Simulation summary

When Pb substituting for Nb (next to 3 C and 3 N) in TaNb2CN2 (P3m1) (1 in 8) is calculated with PBE, the density of states within about 0.4 eV of the Fermi level is 0.367 states/eV per atom.